First-principles data

According to G0W0 from HSE06, CrO4Sn (space group C2/m) has a minimum spin-conserving direct band gap (HSE06+G0W0) of 2.09 eV, an energy separation between spin-up and spin-down conduction band minima from one-shot GW on HSE06 of 1.39 eV, a G₀W₀(HSE06) fundamental gap of 2.07 eV and an energy separation between spin-up and spin-down valence band maxima from one-shot GW on HSE06 of 0.41 eV.
At the G0W0 from HSE06 level, rhombohedral perovskite lanthanum chromite shows a minimum spin-conserving direct band gap (HSE06+G0W0) of 4.97 eV, an energy separation between spin-up and spin-down conduction band minima from one-shot GW on HSE06 of 0.00 eV, a G₀W₀(HSE06) fundamental gap of 4.92 eV and an energy separation between spin-up and spin-down valence band maxima from one-shot GW on HSE06 of 0.00 eV. Experimentally, LaCrO3 (orthorhombic, Pnma) has an optical gap of 3.4 eV (optical measurement).
According to G0W0 from HSE06, beta-chromium oxyhydroxide (space group Pmn21) has a minimum spin-conserving direct band gap (HSE06+G0W0) of 5.19 eV, an energy separation between spin-up and spin-down conduction band minima from one-shot GW on HSE06 of 0.00 eV, a G₀W₀(HSE06) fundamental gap of 5.00 eV and an energy separation between spin-up and spin-down valence band maxima from one-shot GW on HSE06 of 0.00 eV. In experiments on CrO(OH) (phase not stated), the optical gap is 3.0 eV (n-type inner layer of passive film on Cr, pH 8.5 buffer, photocurrent spectroscopy).
According to G0W0 from HSE06, Li2MnHfF8 (space group I-4) has a minimum spin-conserving direct band gap (HSE06+G0W0) of 9.95 eV, an energy separation between spin-up and spin-down conduction band minima from one-shot GW on HSE06 of 0.09 eV, a G₀W₀(HSE06) fundamental gap of 9.94 eV and an energy separation between spin-up and spin-down valence band maxima from one-shot GW on HSE06 of 2.28 eV.
According to G0W0 from HSE06, Li2CoMn3O8 (space group R-3m) has a minimum spin-conserving direct band gap (HSE06+G0W0) of 2.11 eV, an energy separation between spin-up and spin-down conduction band minima from one-shot GW on HSE06 of 0.24 eV, a G₀W₀(HSE06) fundamental gap of 2.06 eV and an energy separation between spin-up and spin-down valence band maxima from one-shot GW on HSE06 of 0.36 eV.